DFT results

formula	space group	method	result
Ba₂MnPuO₆	No. 225	r2SCAN+U	shortest Mn–O bond length 1.94 Å; shortest Pu–O bond length 2.20 Å; shortest Ba–O bond length 2.93 Å
BaPt₂O₆	No. 162	HSE06	largest absolute integrated magnetization in any Pt atomic sphere 0.32 μ_B; largest absolute integrated magnetization in any O atomic sphere 0.18 μ_B
Cs₂LiInCl₆	No. 166	r2SCAN+rVV10	⟨V_Bader⟩(Cs) 36.0 Å³; ⟨V_Bader⟩(Li) 3.7 Å³; ⟨V_Bader⟩(In) 13.3 Å³; ⟨V_Bader⟩(Cl) 30.7 Å³
Ho3Rh3Ga8	Immm	r2SCAN	reflectivity for light of wavelength 450 nm 50 %; reflectivity for light of wavelength 550 nm 51 %; reflectivity for light of wavelength 633 nm 53 %; reflectivity for light of wavelength 650 nm 52 %
Pd₇SnSb₂As₂	No. 139	r2SCAN	g(E_F) 0.30 per eV per atom
SrSnWO₆	No. 163	r2SCAN	electron eff. mass (ab plane) 0.59 m₀; electron mass parallel to the c-axis 17 m₀
C8H14CaCl2N6O4	P-1	HSE06	theoretical minimum vertical gap between the valence and conduction bands 4.91 eV; theoretical fundamental gap including spin–orbit effects 4.87 eV
ReTeSCl₄	No. 82	r2SCAN+rVV10	per-atom electron population of the occupied Re(5d) states 5.5; occupied Re 5d band centre relative to the VBM -2.93 eV; per-atom electron population of the occupied Te(5s) states 1.9; occupied Te 5s band centre relative to the VBM -10.63 eV; per-atom electron population of the occupied Te(5p) states 3.1; per-atom electron population of the occupied S(3p) states 4.1
ThPaSi2O8	I-4m2	r2SCAN	electron effective mass m_n* (density of states) 19 m₀; N_c at 300 K 2.2e+21 per cm³; splitting between the lowest CB and the next like-spin CB 0.24 eV; hole effective mass 33 m₀; hole DOS effective mass 16 m₀; valence-band effective DOS at 300 K 1.6e+21 per cm³
CuMnGaSe3	Cm	r2SCAN	net spin moment 0.00 Bohr magnetons per atom
BaPdZnSi₂	No. 119	r2SCAN	per-atom electron population of the occupied Si(3p) states 3.4; occupied Si 3p band center relative to the Fermi level -2.72 eV
K₂NaNpSe₄	No. 10	r2SCAN+rVV10	net spin moment 0.00 Bohr magnetons per atom
NbMnNiPt	No. 47	r2SCAN	atomic volume 14.0 Å3/atom
La2SeS2	Cmc21	r2SCAN+rVV10	band gap pressure coefficient -31.6 meV/GPa; theoretical band-gap deformation potential dE_g/d ln V 2.29 eV; theoretical V(∂E_g^dir/∂V) 2.42 eV; bulk modulus −V(∂P/∂V) 72.4 GPa
Li₃CuP₃	No. 12	r2SCAN	per-atom electron population of the occupied Cu(3d) states 9.7; occupied Cu 3d band center relative to the Fermi level -3.58 eV; per-atom electron population of the occupied P(3p) states 4.1; occupied P 3p band center relative to the Fermi level -3.84 eV
CrBr3	R-3	r2SCAN+U+rVV10	per-atom electron population of the occupied Cr(3d) states 4.6; occupied Cr 3d band centre relative to the VBM -2.20 eV; per-atom electron population of the occupied Br(4p) states 5.3; occupied Br 4p band centre relative to the VBM -2.00 eV